B2GP-PLYP-D3(BJ)//ωB97X-D3(BJ) predicts that gaseous SiMe4 (name: tetramethylsilane) (remark: not checked against measurements) has an IE_v of 10.42 eV and an adiabatic ionization potential of 9.29 eV. CCSD(T)//ωB97X-D3(BJ) predicts that gaseous SbF4 (name: antimony tetrafluoride) (remark: not checked against measurements) has an IE_v of 11.17 eV, an adiabatic ionization potential of 9.62 eV, a vertical EA of 3.63 eV, an EA_ad of 4.64 eV and a vertical detachment energy of the anion of 5.40 eV.